DFT results

amorphous Si2N2O by r2SCAN on r2SCAN+rVV10 cells (remark: a learned potential made the glass) -> static dielectric constant 6.30, electronic dielectric constant 3.30